DFT results

TiN(111), with a full layer of O in the places of the next N, and H on one O in three, carrying the product of O-H* + Mo(NMe2)4 → O-Mo(NMe2)3* + HNMe2, H2 adsorbed, 0.93 nm² cell by r2SCAN+rVV10 (remark: the precursor's own reaction is doubtful) → minimum H(molecule)–O(surface) distance 2.40 Å, net molecular charge in the adsorbed state (Bader partitioning) 0.00 e
W native oxide, modeled as a-WO3 with 4.1 OH/nm², bis(ethylbenzene)molybdenum adsorbed, 1.46 nm² cell by r2SCAN+rVV10 (remark: an electron probably moves on adsorption; one patch of a glass that a learned potential made; the adsorbed molecule is an ion) → minimum H(molecule)–O(surface) distance 2.22 Å, net molecular charge in the adsorbed state (Bader partitioning) 0.90 e
amorphous Si3N4 with 4.3 NH2 and 4.3 NH per nm², carrying the product of N-H* + MoO2(acac)2 → N-MoO2(acac)* + Hacac, H2 adsorbed, 2.33 nm² cell by r2SCAN+rVV10 (remark: one patch of a glass that a learned potential made; the precursor's own reaction is doubtful; the reference surface relaxed to a lower form; the slab has a lower form) → minimum H(molecule)–O(surface) distance 2.82 Å, net molecular charge in the adsorbed state (Bader partitioning) 0.00 e